DFT results

Task: estimate the PBEsol+SOC result for the (101) tetragonal RhCo surface (P4/mmm, No. 123) (10.5 Å film).
Answer: calculated electronic band gap 0.00 eV